DFT results

PBEsol+DMFT run on LiFe2B2 (I4/mmm, #139) finished: calculated band gap = 0.00 eV